Calculated properties

r²SCAN gives ZrSiC2 (P3m1) a min. optical phonon freq. at Γ (imag. as negative) of 33.26 cm-1.
GGA-PBE predicts that CeCuSnH (P-3m1) has a min. optical phonon freq. at Γ (imag. as negative) of 80.83 cm-1.
MACE-MPA-0 (machine-learned potential) gives BaAl2ZrO6 (P4/mmm) a min. optical phonon freq. at Γ (imag. as negative) of -215.3 cm-1.
PET-OMat-S (machine-learned potential) gives KVSe2 (R3m) a min. optical phonon freq. at Γ (imag. as negative) of 99.62 cm-1.
PET-OMat-S (machine-learned potential) gives HfVN2 (P-6m2) (under biaxial strain of +2.4% in the (0001) plane) a min. optical phonon freq. at Γ (imag. as negative) of 147.5 cm-1.
PET-MAD-S 1.6 (machine-learned potential) predicts that La3Si7 (Cmmm) has a min. optical phonon freq. at Γ (imag. as negative) of -196.4 cm-1.
LDA predicts that PbO (Pmn2_1) has a min. optical phonon freq. at Γ (imag. as negative) of 58.83 cm-1.
SevenNet-l3i5 (machine-learned potential) gives HfZr2AlN4 (Pmm2) a min. optical phonon freq. at Γ (imag. as negative) of -226.6 cm-1.
SevenNet-0 (machine-learned potential) predicts that BaSrHfNbO6 (Pmmm) has a min. optical phonon freq. at Γ (imag. as negative) of 40.85 cm-1.
GGA-PBEsol predicts that SnAl7 (P4/mmm) has a min. optical phonon freq. at Γ (imag. as negative) of 82.83 cm-1.
PET-OMat-S (machine-learned potential) predicts that Hf2Pd (I4/mmm) has a min. optical phonon freq. at Γ (imag. as negative) of 101.9 cm-1.
PET-OMat-S (machine-learned potential) predicts that CsInCl2 (Cmcm) has a min. optical phonon freq. at Γ (imag. as negative) of -46.11 cm-1.
SevenNet-l3i5 (machine-learned potential) gives NbAs (I41md) (+1.2% uniaxial strain along [001]) a min. optical phonon freq. at Γ (imag. as negative) of 127.7 cm-1.
GGA-PBE predicts that ordered Mg0.5Zn0.5Se (R-3m) (under uniaxial strain of +2% in the [0001] direction, other dimensions fixed) has a min. optical phonon freq. at Γ (imag. as negative) of 26.74 cm-1.
GGA-PBE predicts that ordered W0.5Mo0.5N (P3m1) has a min. optical phonon freq. at Γ (imag. as negative) of 94.66 cm-1.
SevenNet-0 (machine-learned potential) predicts that Co2ZrSi2 (I4/mmm) (under uniaxial strain of -2.25% in the [110] direction, other dimensions fixed) has a min. optical phonon freq. at Γ (imag. as negative) of 135.5 cm-1.
GGA-PBE gives ordered In0.5Ga0.5N (P3m1) (under an applied pressure of 8 GPa) a min. optical phonon freq. at Γ (imag. as negative) of 101.3 cm-1.
r2SCAN+D3(BJ) predicts that HfPtS2Se2 (P3m1) has a min. optical phonon freq. at Γ (imag. as negative) of 25.15 cm-1.
PBE+D4 predicts that CdS (P63mc) (on the lattice of CdSe) has a min. optical phonon freq. at Γ (imag. as negative) of 45.41 cm-1.
MACE-MPA-0 (machine-learned potential) predicts that ordered Ge0.25Si0.75 (C2) (biaxially strained by -4.5% in the (001) plane, cell otherwise fixed) has a min. optical phonon freq. at Γ (imag. as negative) of 64.39 cm-1.
MACE-MPA-0 (machine-learned potential) predicts that Mn2Ni4ZnGe (C2/m) has a min. optical phonon freq. at Γ (imag. as negative) of 104.6 cm-1.
PET-MAD-S 1.6 (machine-learned potential) gives Sn2GeSi (P-4m2) (at 6 GPa) a min. optical phonon freq. at Γ (imag. as negative) of 35.27 cm-1.
GGA-PBE gives YScPb (I4/mmm) (constrained to the YScGe lattice) a min. optical phonon freq. at Γ (imag. as negative) of 64.15 cm-1.
GGA-PBEsol predicts that ordered Cd0.5Zn0.5Te (P3m1) (under uniaxial strain of +1.5% in the [11-20] direction, other dimensions fixed) has a min. optical phonon freq. at Γ (imag. as negative) of 33.31 cm-1.